DFT (LDA) run on wurtzite BeTe in P6_3mc, No. 186, +1.5% uniaxial deformation along [11-20] finished: strain energy Es = 1.499 meV/atom, longitudinal stress in uniaxial tension (+) or compression (−) = 1.637 GPa
DFT-PBEsol run on Fe2Co2Ni in R3m, No. 160 finished: volume per atom = 10.7 Å³/atom
DFT-PBE run on ordered Ge0.5Si0.5O2 in P2_1, No. 4 finished: formation energy per atom = -2.19 eV per atom
r²SCAN+D3(BJ) run on ZrBr3 in P6_3/mcm, No. 193, +2.4% biaxial strain parallel to (11-20), zero out-of-plane strain (remark: doubtful) finished: near-Fermi-level density of states (DOS, window half-width ≈ 0.2 eV) = 0.312 states/eV per atom